Calculated properties

ScRb2CsCl6 (#14) was studied in r2SCAN+rVV10, where its hole mass 8° off the ab-plane normal equals 4.3 m_0, its hole effective mass along b equals 17 m_0 and its effective mass of holes at 8° to the a-axis equals 21 m_0.
Within r2SCAN, V2UO8 (#62) is found to have a hole effective mass along b of 4.2 m_0, a hole eff. mass (c direction) of 11 m_0 and an a-axis hole mass m_h,a of 14 m_0.